crystal & symmetry & system & theory & result \\
\hline
B6 Co1 Mo6 Ni1 & #12 & - & GGA-PBEsol & density of states N(E) averaged over approximately E_F ± 0.4 eV 0.409 states/eV per atom; mixing energy relative to Mo3CoB3 and Mo3NiB3 in the Cmcm structure -2.490 meV/atom \\
C3 Hf3 N1 Ti1 & #160 & - & DFT-LDA & density of states N(E) averaged over approximately E_F ± 0.4 eV 0.155 states/eV per atom \\
Ca2 Ge1 Sn1 & #38 & - & GGA-PBEsol & density of states N(E) averaged over approximately E_F ± 0.4 eV 0.462 states/eV per atom; Hill-averaged shear modulus G_H 29.86 GPa; Young's modulus E in the Hill approximation 73.58 GPa; Poisson's ratio ν_H in the Hill approximation 0.232 \\
α-titanium aluminum carbide 312 & - & - & LAK & density of states N(E) averaged over approximately E_F ± 0.4 eV 0.295 states/eV per atom \\
C1 Hf1 Mo1 O1 & #156 & - & r2SCAN meta-GGA & density of states N(E) averaged over approximately E_F ± 0.4 eV 0.378 states/eV per atom \\
hP12-tungsten diboride & - & - & revTPSS & density of states N(E) averaged over approximately E_F ± 0.4 eV 0.276 states/eV per atom \\
HfNi2Si2 & I4/mmm & Zr substituting for Hf, 1 in 5 & GGA-PBE & density of states N(E) averaged over approximately E_F ± 0.4 eV 0.544 states/eV per atom \\
Al4 Ni3 Pt1 & #123 & - & DFT-LDA & density of states N(E) averaged over approximately E_F ± 0.4 eV 0.411 states/eV per atom \\
Au1 Si3 Sr1 & #107 & aluminum dopant on a silicon site (Al_{Si}) (5-fold site), substitution level 1/15 & GGA-PBEsol & density of states N(E) averaged over approximately E_F ± 0.4 eV 0.282 states/eV per atom \\
MoAl12 & Im-3 & neutral H interstitial, 26-atom cell & r2SCAN meta-GGA & density of states N(E) averaged over approximately E_F ± 0.4 eV 0.281 states/eV per atom \\
Ge1 Ni4 Si3 & #146 & palladium dopant on a nickel site (Pd_{Ni}) (next to 1 Ge, 6 Ni and 6 Si), with 25% palladium & GGA-PBEsol & density of states N(E) averaged over approximately E_F ± 0.4 eV 0.397 states/eV per atom \\
RuPdZnPb & P4mm & neutral Pd-on-Zn antisite, 32-atom cell & GGA-PBEsol & density of states N(E) averaged over approximately E_F ± 0.4 eV 0.539 states/eV per atom \\